{"compound": "amorphous In-Ga-Zn-O (In:Ga:Zn = 2:1:1)", "system": "In atom (bonded to 7 O; 3.64 Å from the defect) at an O vacancy holding two H (charge 0; as two H on metals; the missing O was bonded to 3 In and 1 Zn; nearest metals In at 2.0 Å, In at 2.2 Å, In at 2.3 Å, Zn at 3.1 Å and Ga at 3.6 Å)", "method": "DFT (r2SCAN)", "remark": "not checked against measurements; a learned potential made the glass; with the core hole its sign may differ", "initial-state In 1s core-level binding energy shift relative to the In average in the defect-free film [eV]": -0.23, "In 1s binding energy shift without final-state effects, relative to the same atom in the absence of the defect [eV]": 0.00}